Calculated properties

DFT (r2SCAN) run on a-In-Ga-O (In:Ga = 1:5) containing an O_i defect, where, in charge state 0, a peroxide bond joins an O lying 1.88 Å from Ga and 2.13 Å from In to an O lying 1.96 and 1.98 Å from two Ga atoms (remark: a learned potential made the glass; not checked against measurements, and a related check on crystals missed; one site in one model) finished: transition level above valence band (0/-2) = 0.98 eV
DD-r2SCAN run on monoclinic HfO2 (space group P21/c), Cd on Hf's site, net spin 0 μB at charge 0 and 1 μB at charge -1 (remark: one charge is never the lowest (negative U)) finished: transition level above valence band (0/-1) = 1.72 eV, transition level below conduction band (0/-1) = 4.86 eV
DD-RSH-CAM run on rhombohedral ZnInGaO₄ (space group R3m), Mg_In defect (remark: a charge may not be stable; the carriers may be the host's own; the host's gap may be too wide; this method missed its lab check) finished: transition level above valence band (+1/0) = 1.60 eV, transition level below conduction band (+1/0) = 2.87 eV
DFT (r2SCAN) run on wurtzite GaN (space group P6₃mc), Ruᵢ defect, spin state with total moment 1 μB for defect charge +1 and 0 μB for defect charge 0, metastable form of the defect at charge +1 (remark: one charge is never the lowest (negative U); the spin is unsure; this method missed its lab check) finished: transition level above valence band (+1/0) = 1.81 eV, transition level below conduction band (+1/0) = 0.56 eV
hybrid DFT (HSE06) run on wurtzite CdS (space group P6₃mc), Wᵢ defect (remark: a lower state may be missing; spin-orbit coupling matters here, and is left out; less sure for a partly filled d or f shell; this method missed its lab check) finished: transition level above valence band (+3/+1) = 1.63 eV, transition level below conduction band (+3/+1) = 0.60 eV
r2SCAN with HSE06 band edges run on monoclinic ordered Ga₀.₁₂₅Al₀.₈₇₅N (space group Cm), As_Al defect, chemically ordered alloy, 2a site, 4 N neighbors, mean bond length 1.90 Å (remark: a charge may not be stable; the host's gap may be too narrow) finished: transition level above valence band (0/-1) = 4.54 eV, transition level below conduction band (0/-1) = 0.69 eV, transition level above valence band (-1/-2) = 4.60 eV, transition level below conduction band (-1/-2) = 0.63 eV
r2SCAN+rVV10 run on Se_Ga in free-standing monolayer GaSe (remark: such values missed their lab check) finished: transition level above valence band (+1/0) = 0.15 eV, transition level below conduction band (+1/0) = 2.44 eV, transition level relative to the vacuum level (+1/0) = -5.93 eV, transition level above valence band (0/-1) = 0.98 eV, transition level below conduction band (0/-1) = 1.61 eV, transition level relative to the vacuum level (0/-1) = -5.10 eV
DD-PBE0 on r2SCAN geometries run on Sb interstitial in a-Si₂N₂O, ground-state site in each structural model, averaged over models (remark: not checked against measurements; a learned potential made the glass; the guest binds to a flaw of the glass in some cells) finished: transition level above valence band (+3/+2) = 1.23 eV, transition level above valence band (+2/+1) = 1.75 eV, transition level above valence band (+1/0) = 3.03 eV, transition level above valence band (0/-1) = 3.39 eV
DD-r2SCAN run on zinc-blende Si₀.₅Ge₀.₅, Fᵢ–V_Ge center, alloy with ordered site occupancy, spin-only moment 0 μ_B at charge state +1, 1 μ_B at charge state 0 (remark: the same atoms are lower as another defect; one charge is never the lowest (negative U)) finished: transition level above valence band (+1/0) = 0.09 eV, transition level below conduction band (+1/0) = 1.00 eV
r2SCAN+rVV10 with spin–orbit coupling run on Sb on In's site in free-standing monolayer InSe (remark: such values missed their lab check) finished: transition level above valence band (0/-1) = 2.07 eV, transition level below conduction band (0/-1) = -0.02 eV, transition level relative to the vacuum level (0/-1) = -4.17 eV, transition level above valence band (-1/-2) = 2.69 eV, transition level below conduction band (-1/-2) = -0.64 eV, transition level relative to the vacuum level (-1/-2) = -3.55 eV
r2SCAN with HSE06 band edges run on orthorhombic ordered Hf₀.₅Zr₀.₅O₂ (space group Cmmm), Pᵢ defect (remark: a lower state may be missing; a charge may not be stable; the host's gap may be too narrow; the carriers probably lie mostly on the host's atoms) finished: transition level above valence band (-3/-4) = 4.62 eV, transition level below conduction band (-3/-4) = 0.68 eV, transition level above valence band (-4/-5) = 4.76 eV, transition level below conduction band (-4/-5) = 0.54 eV
r2SCAN+rVV10 on r2SCAN geometries run on an extra Zn atom in phosphosilicate glass with one P to eight Si, mean over cells' lowest sites (remark: not checked against measurements; the glass is a bond-switching model) finished: transition level above valence band (+2/+1) = 2.47 eV, transition level above valence band (+1/0) = 2.50 eV
DFT (r2SCAN) run on wurtzite BeO (space group P6₃mc), Hᵢ–Hᵢ center, lowest formation energy configuration for each q (remark: the pair may not be bound; not checked against measurements) finished: transition level above valence band (+2/0) = 3.09 eV, pressure coefficient of the transition level's height above the valence band (+2/0) = -7 meV/GPa, pressure coefficient of the transition level's depth below the conduction band (+2/0) = 56 meV/GPa
DD-RSH-CAM run on 4H-SiC, Sr_C defect, substitutional site 2a, coordination number 4 with Si ligands, mean bond length at the site 1.89 Å (remark: a lower state may be missing) finished: transition level above valence band (+3/+2) = 1.64 eV, transition level below conduction band (+3/+2) = 1.69 eV, transition level above valence band (+2/+1) = 2.10 eV, transition level below conduction band (+2/+1) = 1.24 eV, transition level above valence band (+1/-1) = 2.80 eV, transition level below conduction band (+1/-1) = 0.54 eV
r2SCAN with HSE06 band edges run on B-Ta2O5 (space group C2/c), C on Ta's site (remark: the host's gap is unsure; the carriers probably lie mostly on the host's atoms; this method missed its lab check) finished: transition level above valence band (+3/+2) = 1.16 eV, transition level below conduction band (+3/+2) = 3.58 eV
G₀W₀@r2SCAN + r2SCAN relaxation energies run on orthorhombic Si₂ON₂ (space group Cmc2₁), Ag_Si defect (remark: less sure for a partly filled d or f shell; an unsure finite-size correction; the host's gap may be too narrow; not converged with the cell's size; not checked against measurements) finished: transition level above valence band (-2/-3) = 4.93 eV